Ba3TiS4F2 (P-1) was studied in r2SCAN, where its ρ equals 3.84 g cm⁻³, its energy above the convex hull of competing phases equals 57 meV atom⁻¹ and its E_coh equals 5.12 eV/atom.

Within a calculation of effective masses (r²SCAN on HSE06's structure, without spin-orbit coupling), Ca4SnS5 (I4/mmm, No. 139) is found to have a direction-averaged hole mass of 0.12 m_0, an electron effective mass for density of states calculations of 0.73 m_0, a smallest principal value of the conduction-band effective mass tensor of 0.11 m_0, an energy separation to the next conduction band at the CBM of 0.96 eV, a valence-band DOS effective mass of 0.58 m_0 and a lowest hole effective mass in any crystal direction of 0.08 m_0.